When the complex formed by gold at a substitutional site and fluorine at an interstitial site in Si (charge -1, spin 1/2, about Cs symmetry, nucleus: Si with 4 Si at 2.34 to 2.37 Å, 5.93 Å from the atom with the most spin, mean of 2 alike) is calculated with PBEsol on HSE06 geometries (remark: a mean over unlike nuclei or directions; sensitive to the k-mesh; the isotropic part lacks core polarization), the isotropic ²⁹Si hyperfine coupling a is -22.4 MHz and the axial ²⁹Si hyperfine coupling b (A∥ = a + 2b) is -2.65 MHz.